Calculated properties

MgAg6Sn2 [#136] by r2SCAN meta-GGA → minimum silver–tin bond distance d_min 2.93 angstrom, minimum magnesium–silver bond distance d_min 2.98 angstrom
Y3Sc3In2 [#47] by r2SCAN meta-GGA → shortest Sc–Sc bond length 3.27 angstrom, minimum yttrium–scandium bond distance d_min 3.27 angstrom, minimum yttrium–indium bond distance d_min 3.29 angstrom, shortest Y–Y bond length 3.35 angstrom
LiSrScF6 [P-31c] by r2SCAN meta-GGA → minimum scandium–fluorine bond distance d_min 2.01 angstrom, minimum lithium–fluorine bond distance d_min 2.03 angstrom, minimum strontium–fluorine bond distance d_min 2.44 angstrom
C16H24MnN6O10S4 [P-1] by r2SCAN+rVV10 → minimum hydrogen–oxygen bond distance d_min 0.98 angstrom, minimum nitrogen–hydrogen bond distance d_min 1.01 angstrom, minimum hydrogen–carbon bond distance d_min 1.08 angstrom, minimum nitrogen–carbon bond distance d_min 1.28 angstrom, shortest C–C bond length 1.39 angstrom, minimum oxygen–sulfur bond distance d_min 1.46 angstrom
LiBS3 [#62] by r2SCAN meta-GGA → minimum boron–sulfur bond distance d_min 1.92 angstrom, minimum lithium–sulfur bond distance d_min 2.48 angstrom
Mg6AgIn [#187] by r2SCAN meta-GGA → minimum magnesium–silver bond distance d_min 3.02 angstrom, minimum magnesium–indium bond distance d_min 3.06 angstrom
Mn7SnN2 [#123] by r2SCAN meta-GGA → minimum manganese–nitrogen bond distance d_min 1.97 angstrom, shortest Mn–Mn bond length 2.77 angstrom, minimum manganese–tin bond distance d_min 2.86 angstrom
YPt2Al2 [#139] by r2SCAN meta-GGA → minimum platinum–aluminum bond distance d_min 2.51 angstrom, minimum yttrium–platinum bond distance d_min 3.15 angstrom
C10H4N2S6 [#2] by r2SCAN+rVV10 → minimum carbon–hydrogen bond distance d_min 1.09 angstrom, minimum carbon–nitrogen bond distance d_min 1.16 angstrom, shortest C–C bond length 1.35 angstrom, minimum carbon–sulfur bond distance d_min 1.73 angstrom
TiHg [P4/mmm] by r2SCAN meta-GGA → minimum titanium–mercury bond distance d_min 2.96 angstrom
Hg(SeH)Br [#8] by r2SCAN+rVV10 → minimum hydrogen–selenium bond distance d_min 1.49 angstrom, minimum hydrogen–bromine bond distance d_min 2.46 angstrom, minimum mercury–bromine bond distance d_min 2.56 angstrom
BaNbF6 [#12] by r2SCAN meta-GGA → minimum niobium–fluorine bond distance d_min 1.97 angstrom, minimum barium–fluorine bond distance d_min 2.77 angstrom
YMo2B6 [#71] by r2SCAN meta-GGA → shortest B–B bond length 1.72 angstrom, minimum molybdenum–boron bond distance d_min 2.23 angstrom, minimum yttrium–boron bond distance d_min 2.78 angstrom
RbFeF4 [Pmmn] by r2SCAN+U → minimum iron–fluorine bond distance d_min 1.88 angstrom, minimum rubidium–fluorine bond distance d_min 2.84 angstrom
Zr2Ta3Ge4 [#14] by r2SCAN meta-GGA → shortest Ge–Ge bond length 2.57 angstrom, minimum tantalum–germanium bond distance d_min 2.58 angstrom, minimum zirconium–germanium bond distance d_min 2.77 angstrom
Pd8Al2Bi [#8] by r2SCAN meta-GGA → minimum palladium–aluminum bond distance d_min 2.52 angstrom, minimum palladium–bismuth bond distance d_min 2.68 angstrom